Simulation summary

With PBEsol, we obtain for a Ga_Sn center (site 1 of 3) in ordered Sn0.1875Ge0.8125 (Cm) (1 in every 6 substituted) a substitution energy of -0.13 eV.